Computed values

ScIn3GaN5 in R3m, no. 160 (-2.25% biaxial strain in (0001), no Poisson relaxation) was studied in HISS, where its calculated Eg (direct) equals 2.339 eV, its elastic strain energy equals 18.50 meV per atom and its average in-plane stress (tensile positive) equals -9.746 GPa.